Simulation summary

| Compound | Space group | Method | Result |
|---|---|---|---|
| Ti2VO5 | C2/c, No. 15 | hybrid DFT (HSE06) | computed smallest direct band-gap energy E_g,dir 1.23 eV |
| SrCaV2O6 | Pmc21 | hybrid DFT (HSE06) | computed smallest direct band-gap energy E_g,dir 1.60 eV |
| Cu2SnSe2S | Cmc21, No. 36 | hybrid DFT (HSE06) | computed smallest direct band-gap energy E_g,dir 0.44 eV; computed band gap including spin-orbit coupling 0.43 eV; computed SOC-corrected minimum direct gap 0.43 eV |
| NbNiGa | F-43m, No. 216 | hybrid DFT (HSE06) | computed smallest direct band-gap energy E_g,dir 0.21 eV; computed band gap including spin-orbit coupling 0.16 eV |
| GaAlS3 | Cc, No. 9 | hybrid DFT (HSE06) | computed smallest direct band-gap energy E_g,dir 3.36 eV; computed band gap including spin-orbit coupling 3.36 eV |
| RbNa2UCl6 | R3, No. 146 | hybrid DFT (HSE06) | computed smallest direct band-gap energy E_g,dir 3.21 eV |
| RbGdZnSe3 | Cmcm, No. 63 | r2SCAN+rVV10 | computed smallest direct band-gap energy E_g,dir 2.55 eV |
| Zn4MnSe5 | I-4, No. 82 | r2SCAN+rVV10 | computed smallest direct band-gap energy E_g,dir 1.96 eV |
| Fr3(B12H12)Br | R-3m, No. 166 | DFT (r2SCAN) | computed smallest direct band-gap energy E_g,dir 5.03 eV; computed band gap including spin-orbit coupling 4.91 eV; computed SOC-corrected minimum direct gap 4.91 eV |
| Ba2PdHfO6 | Fm-3m, No. 225 | hybrid DFT (HSE06) | computed smallest direct band-gap energy E_g,dir 2.89 eV; computed band gap including spin-orbit coupling 2.85 eV; computed SOC-corrected minimum direct gap 2.85 eV |
| Ag3P11 | Cm, No. 8 | GW (G0W0 from r2SCAN) | computed smallest direct band-gap energy E_g,dir 1.88 eV; Z(VBM) 0.77; Z_CBM 0.78; computed band gap including spin-orbit coupling 1.47 eV; computed SOC-corrected minimum direct gap 1.88 eV |
| C8H11N5O4 | P-1 | r2SCAN+rVV10 | computed smallest direct band-gap energy E_g,dir 3.59 eV |
| Ag3ZrBr7 | Cm, No. 8 | hybrid DFT (HSE06) | computed smallest direct band-gap energy E_g,dir 3.05 eV; computed band gap including spin-orbit coupling 2.95 eV |
| Li2SrMnBr6 | R3, No. 146 | hybrid DFT (HSE06) | computed smallest direct band-gap energy E_g,dir 5.17 eV |
| CuCrZrS4 | Cm, No. 8 | hybrid DFT (HSE06) | computed smallest direct band-gap energy E_g,dir 1.66 eV |
| LiCa3Sb2H | Pnma | DFT (r2SCAN) | computed smallest direct band-gap energy E_g,dir 1.78 eV; computed band gap including spin-orbit coupling 1.35 eV |